formula  space group  case  method  remark  result
barium tungsten oxide  C2/c  substitutional Ge on the O site (Ge_O), 1 out of 16  HSE06  -  length of lattice vector c 13.66 angstrom; ⟨dNN⟩ at the dopant site 2.054 angstrom; volumetric strain based on volume per atom 6.297 %
NiN2S2  C2/m  substitutional P on the S site (P_S), doped with 25% phosphorus  r2SCAN+D3(BJ)  doubtful  length of lattice vector c 9.100 angstrom; volumetric strain based on volume per atom 1.068 %